4H-SiC:Pb (P63mc, 1.56% of Si sites, [Pb] = 7.6×10²⁰ cm⁻³), r2SCAN cell dimensions of the dopant-free crystal, periodic neutral dopants, h site 4-fold coordinated by C, local point group 3m, spin-orbit effects excluded / LAK on r²SCAN geometries (remark: not checked against measurements; another form is close in energy, and other methods may prefer it) / conduction band velocity renormalization v/v_undoped at the nominal Fermi level for one electron per dopant (corrected for Brillouin-zone folding) 1.01 / unfolded CB spectral weight at EF assuming 1 e⁻ per dopant 96 % / Pb contribution to the conduction band at the energy reached by filling it with one electron per dopant 1.0 % / site-projected conduction-band weight (replaced atom, before doping, at the level reached with one electron per dopant) 1.2 %
diamond (Fd-3m) with As on 3.12% of the C sites (5.5×10²¹ cm⁻³), periodic array of neutral dopants, at the undoped r2SCAN lattice, no spin-orbit coupling / LAK on r²SCAN geometries (remark: not checked against measurements) / band velocity at the Fermi surface normalized to the undoped band's (corrected for the dopant array's band folding) 0.95 / unfolded spectral weight at the Fermi level 92 % / contribution of arsenic orbitals to the band on the Fermi surface (FS) 15 % / percentage contribution of the replaced atom to the undoped band at the Fermi level 3.1 %
SiGe (F-43m) with Zn replacing 3.12% of the Si atoms (7.3×10²⁰ cm⁻³), non-SOC calculation, ordered alloy host at its undoped r2SCAN lattice constants, periodic neutral impurity array / HSE06 on r²SCAN geometries (remark: not checked against measurements; the band is ill-defined at some k-points; the mass is rough, as the band is strongly mixed) / band velocity at the Fermi surface normalized to the undoped band's (corrected for the dopant array's band folding) 0.97
2H-phase MoTe2 (P63/mmc) with 1.56% Br-for-Te substitution (dopant concentration 4.1×10²⁰ cm⁻³), bulk layered host, neutral dopants in periodic supercell geometry, lattice held at undoped r2SCAN+rVV10 values, site sym. 3m, w/o SOC / LAK on r²SCAN+rVV10 geometries (remark: not checked against measurements; another form is close in energy, and other methods may prefer it) / band velocity at the Fermi surface normalized to the undoped band's (corrected for the dopant array's band folding) 0.94 / unfolded spectral weight at the Fermi level 86 % / contribution of bromine orbitals to the band on the Fermi surface (FS) 1.2 % / percentage contribution of the replaced atom to the undoped band at the Fermi level 0.4 %
heavily doped Ge (Fd-3m) with Mg substituting for 0.781% of the host atoms (3.4×10²⁰ cm⁻³), periodic neutral impurities, r2SCAN lattice of the undoped host, spin-orbit coupling neglected, conduction band minimum taken at the L point / r2SCAN meta-GGA (remark: not checked against measurements; the band is ill-defined at some k-points; the mass is rough, as the band is strongly mixed) / band velocity at the Fermi surface normalized to the undoped band's (corrected for the dopant array's band folding) 0.84